According to r²SCAN+U, MgV4O5 (R3m) has a largest site-resolved magnetic moment of 2.14 Bohr magnetons, a magnetisation μ0M of 0.00 T and an energy of the lowest non-ferromagnetic order relative to the ferromagnetic state of -398 meV per magnetic atom.
At the r²SCAN+U fit to orders, mean field level, VOF (P21/c) shows a mean-field estimate of the Curie point from Jij fitted to spin-configuration energies of 317 K.
According to r²SCAN+rVV10, Cl6 Rb2 Sn1 (No. 225) has a ρ of 3.32 g/cm3, a decomposition energy (negative if stable) of -165 meV per atom and a cohesive energy of 3.28 eV per atom.
At the r2SCAN level, ZnBe3Se4 (P-43m) shows an enthalpy of formation of -0.89 eV per atom.
According to PBEsol, Al1 Pt4 Si1 (No. 129) has a ρ of 14.91 g/cm3 and a density of states at the Fermi level of 0.17 per eV per atom.
In experiments on Ba1 Mo1 O3 (cubic perovskite, Pm-3m), the density is 7.08 g/cm³ (theoretical density). At the r²SCAN+U level, Ba1 Mo1 O3 (No. 11) shows a ρ of 6.62 g/cm3 and a decomposition energy (negative if stable) of 37 meV per atom.
According to HSE06, RbLuHfO4 (P2/c) has an enthalpy of formation of -3.16 eV per atom.
According to HSE06, Rb2SbCl6 (P4/mmm) has a calculated energy band gap of 0.17 eV.